Computed values

| formula | case | method | remark | electric quadrupole coupling constant C_Q of the O-17 nucleus [MHz] |
|---|---|---|---|---|
| InGaZnO4 (amorphous, quench rate = 270 K/ps) | O atom (bonded to 2 In, 1 Ga and 1 Zn; 3.29 Å from the defect) at interstitial H (charge -1; as a hydroxyl; nearest metals Zn at 2.5 Å, In at 2.7 Å, Ga at 2.9 Å, In at 3.0 Å and In at 3.0 Å) | HSE06 on r2SCAN geometries | such values missed their lab check; a learned potential made the glass; it may ionize in a larger cell; metals trap two of the electrons, and in HSE06 such forms are almost never as stable as charge +1 | -2.58 |